amorphous Si3N4 with 4.3 NH2 and 4.3 NH per nm², Si2Cl6 adsorbed, 1.16 nm² cell / r²SCAN+rVV10 (remark: includes a surface proton's move; one patch of a glass that a learned potential made; the slab has a lower form) / closest approach of the molecule's Si to any surface N atom 1.72 Å / closest approach of the molecule's Cl to any surface H atom 2.25 Å / percentage elongation of the most stretched Si-Cl bond of the adsorbate 13 % / net QTAIM (Bader) charge of the adsorbed species -0.10 e